Calculated properties

With r2SCAN, we obtain for a neutral missing Hf atom (site 2 of 3) in trigonal ordered Hf$_{2.5}$Ti$_{0.5}$CN$_2$ [P$\bar{3}$m1] (36-atom simulation cell) a mean outward shift of the defect site's first shell of neighbours of 0.119 Å and a largest shift of a host atom of 0.134 Å.
With r2SCAN+rVV10, we obtain for a neutral missing Se atom (site 4 of 4) in monoclinic ordered PtS$_{0.25}$SeTe$_{0.75}$ [Cm] (24-atom simulation cell) a mean outward shift of the defect site's first shell of neighbours of 0.051 Å and a largest shift of a host atom of 0.188 Å.
With r2SCAN, we obtain for a neutral C vacancy (site 2 of 2) in HfTi6SiC4 [P-6m2] (48-atom cell) a mean outward shift of the defect site's first shell of neighbours of 0.081 Å and a largest shift of a host atom of 0.102 Å.
Calculations on a neutral Zr-on-W antisite defect in cubic WV$_4$Zr [F$\bar{4}$3m] (24-atom simulation cell) with r2SCAN yield a mean outward shift of the defect site's first shell of neighbours of 0.047 Å and a largest shift of a host atom of 0.058 Å.
Calculations on a neutral missing O atom (site 1 of 3) in orthorhombic Hf$_2$PbCaO$_6$ [Imm2] (40-atom simulation cell) with HSE06 yield a mean outward shift of the defect site's first shell of neighbours of 0.121 Å and a largest shift of a host atom of 0.363 Å.
Calculations on a neutral missing Zn atom in orthorhombic Al$_3$ZnCu$_4$ [Pmma] (32-atom simulation cell) with r2SCAN yield a mean outward shift of the defect site's first shell of neighbours of -0.057 Å and a largest shift of a host atom of 0.143 Å.
Calculations on a neutral missing Al atom (site 1 of 6) in tetragonal Al$_6$NiIrRu$_4$ [P4mm] (48-atom simulation cell) with r2SCAN yield a mean outward shift of the defect site's first shell of neighbours of -0.055 Å and a largest shift of a host atom of 0.111 Å.
With r2SCAN, we obtain for a neutral missing As atom (site 1 of 2) in triclinic BiLa$_6$As$_3$Te$_2$ [P$\bar{1}$] (36-atom simulation cell) a mean outward shift of the defect site's first shell of neighbours of 0.082 Å and a largest shift of a host atom of 0.109 Å.
Calculations on a neutral Ta vacancy (site 1 of 2) in K2NaTa3O9 [P-3m1] (45-atom cell) with r2SCAN yield a mean outward shift of the defect site's first shell of neighbours of 0.363 Å and a largest shift of a host atom of 1.138 Å.
With HSE06, we obtain for a neutral missing Se atom (site 4 of 4) in monoclinic Zn$_3$SSe$_2$ [Cm] (36-atom simulation cell) a mean outward shift of the defect site's first shell of neighbours of -0.288 Å and a largest shift of a host atom of 0.586 Å.
With r2SCAN, we obtain for a neutral missing In atom (site 2 of 2) in triclinic In$_2$CuSe$_3$Cl [P1] (35-atom simulation cell) a mean outward shift of the defect site's first shell of neighbours of -0.403 Å and a largest shift of a host atom of 1.200 Å.
Calculations on a neutral Ni-on-Sc antisite defect in tetragonal Ni$_2$ScP$_2$ [I4/mmm] (25-atom simulation cell) with r2SCAN yield a mean outward shift of the defect site's first shell of neighbours of 0.009 Å and a largest shift of a host atom of 0.101 Å.